Simulation summary

Compound  Case  Method  Remark  Result
thermal MoSi2 ALD on Si-terminated hexagonal MoSi2(10-11) using a MoOCl4/SiH3CH3 pulse sequence  doses: 10 Pa for 2 s then 100 Pa for 10 s, with 5 s purges  a mean-field microkinetic model on rev-vdW-DF2 (worse than guessing on published processes)  this model missed its lab check; some by-products' volatility is assumed; saturation is unsure, as dense layers rebuild the surface; no growth of MoSi2, with solid C favoured; that may be false, as this functional puts deposition too far uphill  net Mo growth per cycle (100 °C) 0.00 atoms/nm²; net Si growth per cycle (100 °C) 0.00 atoms/nm²
thermal (plasma-free) ALD of Mo on Mo(110), MoF5 + H2 chemistry  doses: 10 Pa for 2 s then 100 Pa for 10 s, with 5 s purges  a mean-field microkinetic model on r2SCAN+rVV10//rev-vdW-DF2 (worse than guessing on published processes)  this model missed its lab check; self-limited growth; growth that counts as self-limited may still rise with the dose  net Mo growth per cycle (300 °C) 0.32 atoms/nm²
thermal ALD of Mo5Si3 on Si-terminated Mo5Si3(110) from MoCl4, then SiH4  doses: 10 Pa for 2 s then 100 Pa for 10 s, with 5 s purges  a mean-field microkinetic model on optB88-vdW//rev-vdW-DF2 (worse than guessing on published processes)  this model missed its lab check; some by-products' volatility is assumed; no growth of Mo5Si3; that may be false, as this functional puts deposition too far uphill  net Mo growth per cycle (100 °C) 0.00 atoms/nm²; net Si growth per cycle (100 °C) 0.00 atoms/nm²; net Mo growth per cycle (200 °C) 0.00 atoms/nm²; net Si growth per cycle (200 °C) 0.00 atoms/nm²; net Mo growth per cycle (300 °C) 0.015 atoms/nm²; net Si growth per cycle (300 °C) 0.029 atoms/nm²